DFT results

Within SG4, monoclinic As2 Ga3 In1 P1 Sb1 (space group Pm) is found to have a G_Hill of 33.31 GPa, a Young's modulus (Voigt–Reuss–Hill average) of 84.88 GPa, a max. Γ phonon freq. (computed cell) of 318.1 cm-1, an alloy formation enthalpy from the Amm2 parent compounds InGa₃As₂Sb₂ and InGa₃As₂P₂ of 24.22 meV per atom, a νH of 0.274 and a Vickers hardness (empirical model) of 5.029 GPa.
cubic Mg4 O8 Si1 Sn1 (space group F-43m) was studied in PET-OMat-S (machine-learned potential), where its G_Hill equals 81.19 GPa, its Young's modulus (Voigt–Reuss–Hill average) equals 205.9 GPa, its max. Γ phonon freq. (computed cell) equals 759.3 cm-1, its alloy formation enthalpy from the Fd-3m parent compounds Mg₂SiO₄ and Mg₂SnO₄ equals 30.58 meV per atom, its νH equals 0.268 and its polycrystalline longitudinal sound velocity equals 7.893 km/s.